Computed values

Compound; Case; Method; Remark; Initial-state ΔBE(O 1s) vs. the O mean in the defect-free film [eV]
a-InGaZnO4 obtained at a quenching rate of 270 K ps⁻¹; O atom (neighbours Zn at 1.89 Å (which has 4 O), Zn at 1.90 Å (4 O), Zn at 1.99 Å (4 O), Zn at 2.10 Å (5 O)), defect-free, melt-quenched sample 6; DFT-r2SCAN; "not checked against measurements; a learned potential made the glass"; -0.14